First-principles data

When In4Ga3P7 (R3m) (on the lattice of In4Ga3As7) is calculated with HSE, the calculated band gap is 0.9 eV.